Q: What does PBE give for Se substituting for Sb in InAlSb2 (P-4m2) (1 in 16)?
A: The cell parameter a is 4.535 Å, the length of lattice vector c is 6.452 Å, the average nearest-neighbor distance at the 4-coordinate dopant site is 2.744 Å and the relative change in volume per atom is 0.190 %.